Calculated properties

Calculations on La2AsSe (P4/mmm) with r2SCAN+D3(BJ) yield a calculated band gap of 0.00 eV. Calculations on ordered In0.75Ga0.25As0.75Sb0.25 (#6) (-0.75% uniaxial deformation along [001]) with HSE yield a volume of 28.6 Å³/atom. Calculations on ordered Sn0.8Ge0.2Te (#79) with r²SCAN yield a formation energy of -0.21 eV/atom. Calculations on MoPtAl2 (P4/mmm) with MS2 yield a formation energy of -0.58 eV/atom. With PET-MAD-S 1.6 (machine-learned potential), we obtain for Ca2PH (#164) a formation energy of -0.82 eV/atom. With MACE-MPA-0 (machine-learned potential), we obtain for NbCo4Al (#216) (-0.75% uniaxial deformation along [001]) (remark: without LO-TO splitting) a highest zone-center phonon of 341 cm-1. Calculations on In4P3Bi (#38) with GFN1-xTB (tight binding) yield a volume of 30.0 Å³/atom. With optB88-vdW, we obtain for NaTaSe2 (#187) a calculated band gap of 0.44 eV.